First-principles data

crystal; space group; theory; result
KNa₃Ag₂Sb₂; Pm; r²SCAN+rVV10 shifted to the HSE06 gap; "refractive index at 589 nm (along b) 3.53; refractive index at 589 nm (at 38° from c) 3.24; refractive index at 589 nm (at 49° from a) 5.02"
RbNaPtH₆; P312; r²SCAN shifted to the HSE06 gap; "refractive index at 589 nm (across c) 1.75; refractive index at 589 nm (along c) 1.76"
Ba2Zr6BCl17; I4/m; r²SCAN+rVV10 shifted to the HSE06 gap; "refractive index at 589 nm (across c) 2.26; refractive index at 589 nm (along c) 2.35"
C₅H₅BrN₂; P2₁/c; r²SCAN+rVV10 shifted to the HSE06 gap; "refractive index at 589 nm (along b) 1.69; refractive index at 589 nm (at 8° from a) 1.95; refractive index at 589 nm (nearly perpendicular to the ab plane) 2.05"